Calculations on rhombohedral BaPbZr₂O₆ [R3] with TM (remark: doubtful: it includes the strain energy of another functional's geometry) yield a mixing energy relative to PbZrO₃ and BaZrO₃ in the R-3 structure of -8.890 meV atom⁻¹.